- tetragonal Ba₂TiRuO₆ in I4/mmm, neutral Ba vacancy, supercell of 30 atoms: PBEsol average DOS within approximately ±0.4 eV of the Fermi level 0.393 states/eV per atom, electron spin polarization in an energy window around EF 2.01 %, total spin magnetic moment of the cell 5.225 μ_B, largest single-site spin moment (m_max) 1.266 μ_B
- monoclinic Sr₃Cu₉Al₂ in C2/m, Zn replacing Cu (4-fold site), 1 out of 18: r2SCAN average DOS within approximately ±0.4 eV of the Fermi level 0.428 states/eV per atom
- trigonal TiPdTe₄ in P3̄m1, Sn replacing Ti, 1 out of 4: SCAN+rVV10 average DOS within approximately ±0.4 eV of the Fermi level 0.402 states/eV per atom
- rhombohedral Zr₃O in R3̄c: r2SCAN average DOS within approximately ±0.4 eV of the Fermi level 0.522 states/eV per atom
- tetragonal TiTaWRu in P4mm, Hf replacing Ti, 1 out of 8: HSE12 average DOS within approximately ±0.4 eV of the Fermi level 0.409 states/eV per atom
- hexagonal Mg₅Au₃ in P6₃/mcm, Li replacing Mg (8-fold site), 1 out of 20: HSE12 (remark: doubtful) average DOS within approximately ±0.4 eV of the Fermi level 0.254 states/eV per atom
- trigonal WH in P3̄m1: HSE06 average DOS within approximately ±0.4 eV of the Fermi level 0.285 states/eV per atom
- tetragonal CuO in P4₂/mmc, F replacing O, 5% F-doped: LDA average DOS within approximately ±0.4 eV of the Fermi level 0.578 states/eV per atom